Calculated properties

formula & symmetry & theory & remark & result \\
\hline
Ge1 Ni31 O32 & Pm$\bar{3}$m & r2SCAN+U & - & highest magnetic moment on any atom 1.66 μB; magnetization 0.04 T; energy advantage of parallel spin alignment over the best alternative arrangement -102 meV per magnetic atom \\
Bi3 Gd1 O6 & Ia$\bar{3}$ & r²SCAN & the magnetic order is undecided & highest magnetic moment on any atom 6.87 μB; magnetization 0.49 T; energy advantage of parallel spin alignment over the best alternative arrangement -0.1 meV per magnetic atom \\
Ba3 Mn1 O9 Ta2 & P$\bar{3}$m1 & r²SCAN & - & highest magnetic moment on any atom 4.19 μB; magnetization 0.00 T; energy advantage of parallel spin alignment over the best alternative arrangement -5 meV per magnetic atom \\
Mg10 O12 V1 & C2 & r2SCAN+U & the magnetic order is undecided & highest magnetic moment on any atom 0.81 μB; magnetization 0.05 T; energy advantage of parallel spin alignment over the best alternative arrangement 0.0 meV per magnetic atom \\
Ga1 Ge1 Ti4 & P$\bar{6}$m2 & r²SCAN & the magnetic order is undecided & highest magnetic moment on any atom 0.29 μB; magnetization 0.10 T; magnitude of the spin polarization at the Fermi level 36 % \\
FeGaAlSe4 & I-4 & r²SCAN & - & highest magnetic moment on any atom 3.35 μB; magnetization 0.00 T; energy advantage of parallel spin alignment over the best alternative arrangement -9 meV per magnetic atom \\
Ru2AsP & P21/m & r2SCAN+rVV10 & - & highest magnetic moment on any atom 0.29 μB; magnetization 0.00 T; magnitude of the spin polarization at the Fermi level 0.00 % \\
CoInGaO4 & P2/m & HSE06 & - & highest magnetic moment on any atom 2.53 μB; magnetization 0.00 T; energy advantage of parallel spin alignment over the best alternative arrangement -24 meV per magnetic atom \\
BaLaCuTiO6 & P4/mmm & r2SCAN+U & - & highest magnetic moment on any atom 0.58 μB; magnetization 0.00 T; magnitude of the spin polarization at the Fermi level 0.00 %; energy advantage of parallel spin alignment over the best alternative arrangement -30 meV per magnetic atom \\
Al15 B1 Co15 Ru1 & Cm & r²SCAN & - & highest magnetic moment on any atom 0.76 μB; magnetization 0.01 T; magnitude of the spin polarization at the Fermi level 10 % \\
Gd1 Lu7 Mo12 O48 & P1 & r²SCAN & the magnetic order is undecided & highest magnetic moment on any atom 6.85 μB; magnetization 0.06 T; energy advantage of parallel spin alignment over the best alternative arrangement 0.0 meV per magnetic atom \\
V3Te2 & I4/mmm & r2SCAN+rVV10 & - & highest magnetic moment on any atom 1.40 μB; magnetization 0.10 T; magnitude of the spin polarization at the Fermi level 5 %; energy advantage of parallel spin alignment over the best alternative arrangement -21 meV per magnetic atom \\
Co1 N2 Re1 & P$\bar{6}$ & r²SCAN & - & highest magnetic moment on any atom 1.93 μB; magnetization 0.00 T; energy advantage of parallel spin alignment over the best alternative arrangement -7 meV per magnetic atom \\
Ge2MoO6 & P21/c & r2SCAN+U & the magnetic order is undecided & highest magnetic moment on any atom 1.13 μB; magnetization 0.26 T; energy advantage of parallel spin alignment over the best alternative arrangement 0.0 meV per magnetic atom \\
Mn2 N3 Ti1 & I4/mmm & r²SCAN & - & highest magnetic moment on any atom 3.37 μB; magnetization 0.00 T; magnitude of the spin polarization at the Fermi level 0.00 %; energy advantage of parallel spin alignment over the best alternative arrangement -57 meV per magnetic atom \\
Gd2YO3ClF2 & P-3m1 & r2SCAN+rVV10 & - & highest magnetic moment on any atom 6.86 μB; magnetization 0.00 T; energy advantage of parallel spin alignment over the best alternative arrangement -2 meV per magnetic atom \\
Fe2RhBO6 & P212121 & r2SCAN+U & - & highest magnetic moment on any atom 3.83 μB; magnetization 0.00 T; energy advantage of parallel spin alignment over the best alternative arrangement -150.3 meV per magnetic atom \\
Pt3 Ti1 Y3 Zr1 & P$\bar{3}$1m & r²SCAN & the magnetic order is undecided & highest magnetic moment on any atom 0.77 μB; magnetization 0.00 T; magnitude of the spin polarization at the Fermi level 0.00 %; energy advantage of parallel spin alignment over the best alternative arrangement -3 meV per magnetic atom \\
Fe3 Ga2 & I4/mmm & r²SCAN & - & highest magnetic moment on any atom 2.73 μB; magnetization 1.38 T; magnitude of the spin polarization at the Fermi level 45 %; energy advantage of parallel spin alignment over the best alternative arrangement 18 meV per magnetic atom \\
Fe2GaB & P-6m2 & r²SCAN & - & highest magnetic moment on any atom 2.20 μB; magnetization 1.10 T; magnitude of the spin polarization at the Fermi level 13 %; energy advantage of parallel spin alignment over the best alternative arrangement 15 meV per magnetic atom \\
O2 V1 & Cmcm & r2SCAN+U & - & highest magnetic moment on any atom 1.47 μB; magnetization 0.00 T; energy advantage of parallel spin alignment over the best alternative arrangement -9 meV per magnetic atom \\
Au1 Cr1 Ir1 & P4/nmm & r²SCAN & - & highest magnetic moment on any atom 2.98 μB; magnetization 0.00 T; magnitude of the spin polarization at the Fermi level 0.00 %; energy advantage of parallel spin alignment over the best alternative arrangement -152 meV per magnetic atom \\
LiNbO3-type LiUO$_3$ & - & r²SCAN & - & highest magnetic moment on any atom 0.92 μB; magnetization 0.00 T; energy advantage of parallel spin alignment over the best alternative arrangement -7 meV per magnetic atom \\
Co1 Cs1 P2 Se2 Zr3 & P3m1 & r²SCAN & the magnetic order is undecided & highest magnetic moment on any atom 0.16 μB; magnetization 0.00 T; magnitude of the spin polarization at the Fermi level 0.00 %; energy advantage of parallel spin alignment over the best alternative arrangement 0.0 meV per magnetic atom \\
Ga5 O16 Ti6 & R$\bar{3}$m & r²SCAN & the magnetic order is undecided & highest magnetic moment on any atom 0.51 μB; magnetization 0.00 T; magnitude of the spin polarization at the Fermi level 0.00 %; energy advantage of parallel spin alignment over the best alternative arrangement -2 meV per magnetic atom \\
Fe6 O17 Sb6 & P$\bar{4}$ & r2SCAN+U & - & highest magnetic moment on any atom 3.88 μB; magnetization 0.00 T; energy advantage of parallel spin alignment over the best alternative arrangement -91 meV per magnetic atom \\
Gd1 Hf1 O4 Rb1 & P$\bar{4}$2$_1$m & r²SCAN & the magnetic order is undecided & highest magnetic moment on any atom 6.82 μB; magnetization 0.00 T; energy advantage of parallel spin alignment over the best alternative arrangement -1 meV per magnetic atom \\
N48 Os1 W23 & C222 & r2SCANh & the magnetic order is undecided & highest magnetic moment on any atom 0.34 μB; magnetization 0.01 T \\
Al1 Ge2 Ru2 & I4/mmm & r²SCAN & - & highest magnetic moment on any atom 0.50 μB; magnetization 0.17 T; magnitude of the spin polarization at the Fermi level 91 %; energy advantage of parallel spin alignment over the best alternative arrangement 10 meV per magnetic atom \\
Ge1 Mn6 & P2$_1$/m & r²SCAN & - & highest magnetic moment on any atom 3.76 μB; magnetization 0.00 T; magnitude of the spin polarization at the Fermi level 0.00 %; energy advantage of parallel spin alignment over the best alternative arrangement -123 meV per magnetic atom \\
Al3 C3 Cr1 & P6$_3$/mmc & r²SCAN & - & highest magnetic moment on any atom 2.54 μB; magnetization 0.00 T; energy advantage of parallel spin alignment over the best alternative arrangement -88 meV per magnetic atom \\
Gd1 H1 O1 & Pnma & r²SCAN & - & highest magnetic moment on any atom 6.85 μB; magnetization 0.00 T; energy advantage of parallel spin alignment over the best alternative arrangement -7 meV per magnetic atom \\